compound  space group  theory  result
In5N2As3  Imm2  PET-OMat-S (machine-learned potential)  volume 23.2 Å³/atom
Ni4TiS4  I-42m  SevenNet-l3i5 (machine-learned potential)  shear modulus (Hill average) 21.08 GPa; Young's modulus (Hill average) 58.58 GPa; elastic constant C11 105.0 GPa; elastic constant C12 69.36 GPa; elastic constant C13 81.23 GPa; elastic constant C33 132.0 GPa
Ti2O  P42/mnm  rMS-RPBEl  calculated band gap 0.00 eV
MgHfBi  P4/nmm  SG4  density of states within about 0.2 eV of the Fermi level 0.310 states/eV per atom; shear modulus (Hill average) 34.11 GPa; Young's modulus (Hill average) 88.14 GPa; elastic constant C11 113.8 GPa; elastic constant C12 59.43 GPa; elastic constant C13 37.05 GPa